{"formula": "the product complex of the gas-phase protolysis TaH2Cp2Cl + HCl → TaHCp2Cl2 + H2", "case": "singlet", "xc": "ωB97X-D3(BJ)", "Ta–H separation for the bond that undergoes scission in the reaction [angstrom]": 4.57, "tantalum-hydrogen bond order from Mayer analysis for the bond that the reaction breaks": 0.00, "H–Cl separation for the bond that undergoes scission in the reaction [angstrom]": 3.10, "hydrogen-chlorine bond order from Mayer analysis for the bond that the reaction breaks": 0.00, "tantalum–chlorine distance for the bond that the reaction forms [angstrom]": 2.46, "Mayer bond order (MBO) of the Ta–Cl bond created during the reaction": 0.96}